Computed values

Formula  Case  Functional  Remark  Result
interstitial O in amorphous In-Ga oxide (In:Ga = 2:1)  at a site where it rests at charge 0 as a peroxide ion, with O bonded to Ga at 2.14 Å, In at 2.24 Å, In at 2.44 Å, and O bonded to Ga at 2.05 Å, In at 2.23 Å, In at 2.40 Å, In at 2.63 Å, Fermi level at the conduction band minimum, against ½O2  r2SCAN  a learned potential made the glass; not checked against measurements, and a related check on crystals missed; a single hole may be bound too weakly; one site in one model  formation energy in charge state -1 0.15 eV
CH2NH2 adsorbed on Ni-terminated δ-Ni2Si(100) (axes b < a < c)  -  r²SCAN+rVV10//rev-vdW-DF2  the same calculation in rev-vdW-DF2 missed its lab check  formation energy relative to CH4(g), NH3(g) and H2(g) 0.42 eV
Mo(cyclo[CCHCHCHCHCH]) adsorbed on Mo/N-terminated β-Mo2N(001)  -  rev-vdW-DF2  this method missed its lab check  energy of formation from Mo(s), CH4(g) and H2(g) 6.54 eV
SiClI(ads) on NiSi2(111) with Si termination  -  r²SCAN+rVV10//rev-vdW-DF2  the same calculation in rev-vdW-DF2 missed its lab check; some starts fell apart, so it may be short-lived  E_form using HCl, SiH4, HI and H2 gases as references -2.01 eV
substitutional nitrogen impurity (N_O) in amorphous In-Ga-Zn-O of composition In:Ga:Zn = 2:1:2  at an O site originally bonded to Ga at 1.90 Å, In at 2.04 Å, In at 2.11 Å, Fermi level at the conduction band minimum, against ½N2 and ½O2  HSE06  a learned potential made the glass; not checked against measurements, and a related check on crystals missed; one site in one model  formation energy in charge state +1 5.43 eV; formation energy in charge state -1 3.54 eV
N on O's site in amorphous In-Ga-Zn oxide (In:Ga:Zn = 3:1:1)  at an O site originally bonded to Zn at 2.07 Å, In at 2.12 Å, In at 2.16 Å, In at 2.22 Å, Fermi level at the conduction band minimum, against ½N2 and ½O2  DD-PBE0  a learned potential made the glass; not checked against measurements, and a related check on crystals missed; a single hole may be bound too weakly; one site in one model  formation energy in charge state 0 5.14 eV
substitutional nitrogen impurity (N_O) in amorphous InGaZnO4 prepared by melt quenching at 270 K/ps  at an O site originally bonded to Ga at 1.87 Å, Ga at 1.92 Å, In at 2.18 Å, Zn at 2.22 Å, Fermi level at the conduction band minimum, against ½N2 and ½O2  HISS  a learned potential made the glass; not checked against measurements, and a related check on crystals missed; a single hole may be bound too weakly; one site in one model; may include the glass's own relaxation  formation energy in charge state 0 4.99 eV
vacant N site near the interface of Si3N4 on both polar faces of Al0.25Ga0.75N  2.3 Å into the amorphous Si3N4 from interface 2, the N face, (000-1), of Al0.25Ga0.75N against Si3N4, at a site bonded to 3 Si, Fermi level at the VBM of Al0.25Ga0.75N, against N2 molecules  HSE06  one site in one model; the defect moves or rebonds away from this site; a lower state of another sort isn't counted; not converged with the cell's size; not checked against measurements  defect formation energy in charge state +2 -2.13 eV
cyclo-[C(C(CH)(CH2))CCHC(CH3)CHCH] on Ru(10-15)  -  rev-vdW-DF2  this method missed its lab check  formation energy referenced to gas-phase CH4 and H2 6.98 eV
SiOCH(CH2N(CH3)2)(CH3) on NiSi(111) with mixed Ni–Si termination  -  RPBE//rev-vdW-DF2  the same calculation in rev-vdW-DF2 missed its lab check  formation energy relative to CH4(g), NH3(g), H2O(g), SiH4(g) and H2(g) 4.60 eV
CoCp adsorbed on Si-terminated CoSi2(111)  -  RPBE//rev-vdW-DF2  the same calculation in rev-vdW-DF2 missed its lab check  energy of formation from Co(s), CH4(g) and H2(g) 5.32 eV
cyclo[C(C)CCHCHCHCH] adsorbed on Mo(110)  -  optB88-vdW//rev-vdW-DF2  the same calculation in rev-vdW-DF2 missed its lab check  formation energy referenced to gas-phase CH4 and H2 6.16 eV
AlClI3(ads) on Al3Ti(110) with Al termination  -  optB88-vdW//rev-vdW-DF2  the same calculation in rev-vdW-DF2 missed its lab check; a bond is so stretched that an adsorbate may be little more than its pieces  formation energy ΔE_f with respect to solid aluminum and gaseous HCl, HI and H2 -6.24 eV
fluorine incorporated in place of oxygen in an amorphous Ga-Zn-O network (Ga-to-Zn ratio of 1 to 2)  at an O site originally bonded to Ga at 1.82 Å, Zn at 1.92 Å, Zn at 1.99 Å, Fermi level at the conduction band minimum, against ½F2 and ½O2  HSE06  a learned potential made the glass; not checked against measurements; one site in one model  formation energy in charge state +1 -0.58 eV
cyclo[CH2CHCHCHCHCH] adsorbed on Ir(211)  -  RPBE//rev-vdW-DF2  the same calculation in rev-vdW-DF2 missed its lab check  formation energy referenced to gas-phase CH4 and H2 5.60 eV
Cl interstitial in 1:3:2 (In:Ga:Zn) amorphous In-Ga-Zn oxide  at a site where it rests at charge -1 as a chloride ion, with Cl bonded to Ga at 2.40 Å, Zn at 2.68 Å, Fermi level at the conduction band minimum, against ½Cl2  HSE06 (relaxed in HSE06)  a learned potential made the glass; not checked against measurements; one site in one model  formation energy in charge state -1 -1.00 eV